Simulation summary

| Compound | System | Functional | C_Q(¹¹⁵In) [MHz] | N↑ − N↓ in the atom's Voronoi cell [electrons] |
|---|---|---|---|---|
| bixbyite In₂O₃ | Ir atom occupying an In lattice site, charge +2, spin 1, on the In site with 6 O at a mean 2.18 Å, about Ci symmetry, nucleus: In with 6 O at 2.10 to 2.37 Å, 3.37 Å from the atom with the most spin, mean of 2 alike | DD-PBE0 on HSE06 geometries | -170 | 0.009 |